First-principles data

## amorphous SiO2 with 4.1 F per nm², etch step (*O)3SiF + HF(g) + H2O(g) → (*O)2SiF2 + *OH + H2O(g) (HF breaking the Si-O back bond, with H2O as the proton's relay), at the Si that starts bonded to F at 1.56, O at 1.61, O at 1.62 and O at 1.64 Å, whose 1.64 Å bond breaks, 1.45 nm² cell
transition-state theory on HSE06-D3(BJ)//r2SCAN+rVV10 with a ωB97M-V cluster correction results
remark: r2SCAN+rVV10 missed its lab check on barriers; one patch of a glass that a learned potential made; one site of one small amorphous model; the surface is metastable, as it has a lower form
log10 of the rate constant of crossing the barrier in s⁻¹ (from the adsorbed state, 25 °C): -3.8
log10 of the rate constant of crossing the barrier in s⁻¹ (from the adsorbed state, 250 °C): 2.6
log10 of the rate constant of crossing the barrier in s⁻¹ (from the adsorbed state, 600 °C): 6.0